First-principles data

- wurtzite aluminum nitride, Li substituting for Al (LiAl), charge -1, spin 1/2, about C3v symmetry, nucleus: Al with 4 N at 1.89 to 1.91 Å, 2.83 Å from the atom with the most spin: r²SCAN on HSE06 geometries (remark: the isotropic part lacks core polarization) isotropic hyperfine parameter a for ²⁷Al 5.34 MHz, ²⁷Al dipolar hyperfine coupling b (A∥ = a_iso + 2b) 0.35 MHz